| formula | space group | system | method | remark | result | experimental value |
|---|---|---|---|---|---|---|
| aluminum antimonide | No. 136 | - | BLYP | doubtful: it includes the strain energy of another functional's geometry | formation enthalpy -0.32 eV atom⁻¹ | AlSb (F-43m): formation enthalpy = -50.4 kJ/mol (298 K) |
| Fr2NaFeCl6 | No. 225 | (110) face, film thickness 11.0 Å | optPBE-vdW | - | largest local magnetic moment (spin contribution) 3.852 μ_B | - |
| Cu2SbPS6 | Cm | - | r²SCAN | - | atomic volume 23.5 Å3/atom | - |
| plutonium trichloride | No. 176 | (0001) face, film thickness 10.4 Å | PBEsol | - | specific surface energy 0.38 J/m2 | - |
| Ta5VPt2 | P-4m2 | - | SCAN+rVV10 | doubtful: it includes the strain energy of another functional's geometry | mixing enthalpy with respect to Pm-3n V3Pt and Pm-3n Ta3Pt 9.599 meV/atom | - |
| RhNi3 | No. 221 | (111) face, film thickness 4.1 Å | PBEsol | - | magnetic moment 0.80 μ_B/atom | - |
| VRu3 | Pm-3m | (111) surface, 6.5 Å film | r²SCAN | - | work function Φ 4.83 eV | - |
| sodium tellurite | No. 14 | point defect Se_O (site 3 of 3), 1 of 24 replaced | PBEsol | - | substitutional energy 2.99 eV | - |
| Ir5Rh | No. 38 | - | HSE06 | - | calculated band gap E_g 0.00 eV | - |
| Cd7S6Se | No. 1 | - | r²SCAN | - | lattice parameter a 4.182 Å; unit-cell parameter b 9.344 Å; lattice parameter c 10.24 Å | - |
| inverse trirutile Cr2TeO6 | - | (001) face, film thickness 13.7 Å | r²SCAN | - | ionisation energy 7.31 eV | - |
| zinc hexafluorotitanate | No. 225 | neutral point defect Zn_Ti, 32-atom host supercell, chemical potentials taken from the elemental phases | PBEsol | doubtful: a reported test of magnetic order or of stability may not show what is said of it | formation energy E_f 11.21 eV | - |
| GaAl2Sb3 | No. 9 | (010) face, film thickness 6.5 Å | HISS+SOC | - | calculated band gap E_g 0.70 eV | - |
| YScCS | R3m | (11-20) surface, 7.1 Å film | r²SCAN | - | specific surface energy 1.63 J/m2 | - |
| CdHgZnSe3 | P3m1 | - | HSE06 | - | calculated max. energy gap near E_F 0.824 eV; calculated HOMO-LUMO energy gap ΔE_HL 0.824 eV | - |
| Li5NBr2 | No. 71 | (010) face, film thickness 9.0 Å | r²SCAN | - | conduction band minimum below the vacuum level 1.51 eV | - |